DFT results

La₂P in Pnnm, orthorhombic by WC → mean density of states in a window of roughly ±0.2 eV centred on E_F 1.166 states/eV per atom
CaRhNi in Imma, orthorhombic by AM05 → mean density of states in a window of roughly ±0.2 eV centred on E_F 0.789 states/eV per atom
NbAu₃ in P4/mmm, tetragonal by DFT-LDA → mean density of states in a window of roughly ±0.2 eV centred on E_F 0.538 states/eV per atom, average Fermi velocity 6.368 10⁵ m/s
Ti₆Ga₂As in P6̄2m, hexagonal by OFR2 → mean density of states in a window of roughly ±0.2 eV centred on E_F 0.756 states/eV per atom
MnGa in Cmcm, +1.2% shear strain between [100] and [010] by DFT (PBEsol) → mean density of states in a window of roughly ±0.2 eV centred on E_F 0.542 states/eV per atom, average Fermi velocity 3.695 10⁵ m/s, DOS spin polarization near E_F -8.32 %, maximum local spin moment 2.532 Bohr magnetons, energy difference ΔE with respect to the unstrained lattice -0.003 meV/atom, τ -0.003 GPa
TaV₃Ge₂C₂ in P3m1, trigonal by r2SCAN+SOC → mean density of states in a window of roughly ±0.2 eV centred on E_F 0.510 states/eV per atom
SrPdAuAg in I4̄m2, tetragonal by WC → mean density of states in a window of roughly ±0.2 eV centred on E_F 0.270 states/eV per atom, average Fermi velocity 8.272 10⁵ m/s
rock-salt ZrP by hybrid DFT (HSE06) → mean density of states in a window of roughly ±0.2 eV centred on E_F 0.382 states/eV per atom, average Fermi velocity 9.586 10⁵ m/s
BaLaZn₂Si₂ in P3̄m1, trigonal by DFT (r2SCAN) → mean density of states in a window of roughly ±0.2 eV centred on E_F 0.529 states/eV per atom
Hf₂Ta₃N₄ in P3̄m1, trigonal, cell parameters taken from Hf₂Zr₃N₄ by OFR2 → mean density of states in a window of roughly ±0.2 eV centred on E_F 0.363 states/eV per atom
VHfCN in I4̄m2, tetragonal by DFT (r2SCAN) → mean density of states in a window of roughly ±0.2 eV centred on E_F 0.422 states/eV per atom
CV₂ in P3̄m1, trigonal by N12-SX → mean density of states in a window of roughly ±0.2 eV centred on E_F 0.322 states/eV per atom, average Fermi velocity 3.088 10⁵ m/s
CrRu2Ga in Fm-3m by PBEsol+SOC → mean density of states in a window of roughly ±0.2 eV centred on E_F 0.897 states/eV per atom, maximum local spin moment 1.401 Bohr magnetons, magnitude of the largest atomic orbital magnetic moment 0.016 Bohr magnetons
Li2VI3F in Immm by DFT (PBEsol) → mean density of states in a window of roughly ±0.2 eV centred on E_F 0.342 states/eV per atom, DOS spin polarization near E_F 100 %, maximum local spin moment 2.203 Bohr magnetons
HfTi₃N₄ in Pmm2, orthorhombic by hybrid DFT (HSE06) → mean density of states in a window of roughly ±0.2 eV centred on E_F 0.232 states/eV per atom
VTi₂SiC₄ in P3m1, trigonal, uniaxially strained by -1% along [112̄0] by DFT-LDA → mean density of states in a window of roughly ±0.2 eV centred on E_F 0.371 states/eV per atom
TiWPtAl₃ in Amm2, orthorhombic, uniaxially strained by -2% along [010] by AM05 → mean density of states in a window of roughly ±0.2 eV centred on E_F 0.317 states/eV per atom
ScPSe in I4/mmm, tetragonal by DFT (PBEsol) (remark: doubtful: the k-mesh, or the interpolation on it, may be too coarse) → mean density of states in a window of roughly ±0.2 eV centred on E_F 0.135 states/eV per atom
Os₃Al in Fm3̄m, cubic by hybrid DFT (HSE06) → mean density of states in a window of roughly ±0.2 eV centred on E_F 0.679 states/eV per atom, average Fermi velocity 2.936 10⁵ m/s
Hf₂WAl₃ in R3̄m, rhombohedral by rMS-RPBEl → mean density of states in a window of roughly ±0.2 eV centred on E_F 0.639 states/eV per atom
MoRh in P4/mmm, tetragonal by DFT (r2SCAN) → mean density of states in a window of roughly ±0.2 eV centred on E_F 0.490 states/eV per atom, average Fermi velocity 7.578 10⁵ m/s, arithmetic mean of the Voigt and Reuss shear moduli 153.7 GPa, polycrystalline Young's modulus (Hill) 391.8 GPa, elastic tensor component C11 572.6 GPa, elastic tensor component C12 97.36 GPa
WAg₃ in Pmmm, orthorhombic by DFT (PBEsol) → mean density of states in a window of roughly ±0.2 eV centred on E_F 0.582 states/eV per atom, average Fermi velocity 4.138 10⁵ m/s, arithmetic mean of the Voigt and Reuss shear moduli 50.43 GPa, polycrystalline Young's modulus (Hill) 137.1 GPa, intraband plasma frequency ω_p (isotropic average) 4.916 eV, direction-averaged ρλ 12.36 10⁻¹⁶ Ω m²
CaIrAg in Imma, orthorhombic by LAK → mean density of states in a window of roughly ±0.2 eV centred on E_F 0.772 states/eV per atom
V8Rh in I4/mmm, -1.2% uniaxial strain along [001] by DFT (r2SCAN) → mean density of states in a window of roughly ±0.2 eV centred on E_F 1.126 states/eV per atom, energy difference ΔE with respect to the unstrained lattice 1.336 meV/atom, axial stress under uniaxial loading (tensile positive) -2.191 GPa